Within r²SCAN+SOC, the (001) surface of Ti3Nb2C4 (space group C2/m) (13.1 Å film) is found to have a density of states within about 0.2 eV of the Fermi level of 0.499 states/eV per atom.
A Se-for-Br substitution in a sheet of BrI2La (1/8 substitution) was studied in r²SCAN, where its electron affinity equals 5.6 eV.